First-principles data

crystal & symmetry & case & theory & remark & result \\
\hline
alpha-quartz SiO$_2$ & - & P substitutional on Si adjacent to a Ge substitutional on Si, charge 0, spin 1/2, about C1 symmetry, nucleus: O with 1 P at 1.49 Å and 1 Ge at 2.12 Å, 2.12 Å from the atom with the most spin & r2SCAN on HSE06 geometries & this charge is never the stable one; in a test radical the isotropic part was over 25% off the all-electron value & ¹⁷O isotropic hyperfine coupling constant -182 MHz; A$_{dip}$(¹⁷O) (A∥ = A$_{iso}$ + 2A_dip) -21.5 MHz \\
monoclinic HfO$_2$ & P2$_1$/c, No. 14 & Au substitutional on Hf, charge 0, spin 1/2, about C1 symmetry, nucleus: O with 3 Hf at 2.06 to 2.16 Å and 1 O at 2.36 Å, 2.36 Å from the atom with the most spin & HSE & this charge is never the stable one & ¹⁷O isotropic hyperfine coupling constant -35.6 MHz; A$_{dip}$(¹⁷O) (A∥ = A$_{iso}$ + 2A_dip) -30.0 MHz; ¹⁷O NQCC -2.31 MHz; EFG asymmetry parameter η 0.46; spin-up minus spin-down electron count in the atom's Voronoi cell 0.177 electrons; s-orbital spin population in the atom's PAW sphere 0.006 electrons \\
alpha-Al2O3 & R-3c & interstitial O next to interstitial O, charge +1, spin 1/2, about C1 symmetry, nucleus: O with 1 O at 1.33 Å and 2 Al at 1.82 to 2.16 Å, 1.33 Å from the atom with the most spin & r2SCAN on HSE06 geometries & in a test radical the isotropic part was over 25% off the all-electron value & ¹⁷O isotropic hyperfine coupling constant -32.8 MHz; A$_{dip}$(¹⁷O) (A∥ = A$_{iso}$ + 2A_dip) -47.0 MHz \\
rutile TiO2 & P42/mnm & vacancy of Ti, charge -3, spin 1/2, about C1 symmetry, nucleus: O with 2 Ti at 1.75 to 1.85 Å, 2.8 Å from the atom with the most spin & PBEsol on HSE06 geometries & this charge is never the stable one & ¹⁷O isotropic hyperfine coupling constant -2.86 MHz; A$_{dip}$(¹⁷O) (A∥ = A$_{iso}$ + 2A_dip) -4.28 MHz; ¹⁷O NQCC -0.75 MHz; spin-up minus spin-down electron count in the atom's Voronoi cell 0.028 electrons \\
InGaZnO$_4$ & P2/m, No. 10 & interstitial H adjacent to a Zn vacancy, Ga and Zn ordered in rows, charge 0, spin 1/2, about C1 symmetry, nucleus: O with 1 Ga at 1.94 Å and 3 In at 2.21 to 2.23 Å, 2.67 Å from the atom with the most spin & PBEsol on HSE06 geometries & this charge is never the stable one & ¹⁷O isotropic hyperfine coupling constant -0.66 MHz; A$_{dip}$(¹⁷O) (A∥ = A$_{iso}$ + 2A_dip) -7.21 MHz; ¹⁷O NQCC -1.23 MHz; spin-up minus spin-down electron count in the atom's Voronoi cell 0.043 electrons \\